Calculated properties

rVV10 predicts that RhC6N6H3 (P-31m, #162) (+2.4% biaxial strain in the (0001) plane, other dimensions held) has a total energy per atom referenced to zero strain of 4.062 meV per atom and a ⟨σ∥⟩ (tension positive) of 1.968 GPa.

r²SCAN gives Ni2Au3Ca (P6/mmm, #191) (on the lattice of BaAu3Ni2) a C33 of 170.6 GPa, a C44 of 45.62 GPa, a largest local spin magnetic moment μ_spin of 0.329 μB, a Poisson's ratio (Voigt–Reuss–Hill average) of 0.326, a longitudinal sound velocity vl (polycrystalline) of 3.423 km/s and a transverse acoustic velocity vT in polycrystalline form of 1.741 km/s.

HSE predicts that Al2SiO5 (Pnnm, #58) has a calculated bandgap energy of 6.83 eV. Measurements on it find a band gap of 9.2 eV (andalusite, 300 K, normal-incidence specular reflectance).

r²SCAN gives In8Ge3 (C2/m, #12) a volume per atom of 24.1 Å³/atom.

GGA-PBEsol gives Ca3Ta2O3Te4 (P63) (remark: doubtful: the average over energy may be far from the value at the Fermi level itself, and can even change the other way) a N(E) within ~0.4 eV of EF of 0.320 states/eV per atom.

EV93 gives Mn3BeTe4 (P-4m2, #115) (on the lattice of BeZn3Te4) a N(E) within ~0.2 eV of EF of 0.301 states/eV per atom, a degree of spin polarisation around EF of -66.70 % and a largest local spin magnetic moment μ_spin of 4.313 μB.

HSE predicts that Pd9Fe7 (I4/mmm, #139) (remark: not the ground state) has a magnetic moment of 0.25 Bohr magnetons per atom.

MS-B86bl predicts that CuCo5Ag2 (Cmmm, #65) has a calculated bandgap energy of 0.00 eV.

DFT-LDA gives AlGa6Hg (P4/mmm, #123) (at 10 GPa) (remark: doubtful) a N(E) within ~0.2 eV of EF of 0.301 states/eV per atom.

DFT-LDA gives CO2 (P42/mnm, #136) (at 2 GPa) (remark: doubtful) a mh* (harmonic average over directions) of 2.391 m0.

MACE-MPA-0 (machine-learned potential) predicts that Al3Co4Cr (P4/mmm, #123) has a ΔEf of -0.39 eV per atom.

GGA-PBEsol predicts that Pb3GeSn2 (P3m1) has a volume per atom of 35.4 Å³/atom.

GGA-PBEsol gives Tl2Pt3SeS (R3m, #160) a minimum optical phonon frequency ω_min at the Γ point (imaginary modes negative) of 42.43 1/cm.

r²SCAN predicts that Ni3Pt5 (Cmmm, #65) has a ΔEf of -0.10 eV per atom.

GGA-PBEsol gives Al6IrNi3Pt2 (Amm2, #38) a ΔEf of -0.78 eV per atom.

rVV10 gives C4MnNS5 (C2/c, #15) (at 1 GPa) a mh* (harmonic average over directions) of 1.407 m0.

HSE gives AuKPSe3 (C2/m, #12) (-1.2% uniaxial strain along [100]) a volume per atom of 28.5 Å³/atom.

GGA-PBEsol predicts that GaNiCoTa (P4/nmm, #129) has a magnetic moment of 0.21 Bohr magnetons per atom.

SOGGA gives C10H22MnN4O16P4 (P-1) (at 2.5 GPa) a magnetic moment of 0.09 Bohr magnetons per atom.

vdW-DF3-opt1 gives elpasolite LaLiCs2I6 a volume per atom of 43.0 Å³/atom.

MACE-MPA-0 (machine-learned potential) gives TiZnCu2Te4 (Aem2, #39) a volume per atom of 28.5 Å³/atom.

G0W0+BSE predicts that NaF5 (I41/amd, #141) (at 20 GPa) has a median ħω of optical transitions of 1.764 eV.

HSE06+D3 gives C17H22B10 (P-1, #2) (at 0.5 GPa) a calculated bandgap energy of 2.70 eV.

r²SCAN predicts that In3PtPd2Ta3 (P-62m, #189) has a volume per atom of 17.7 Å³/atom.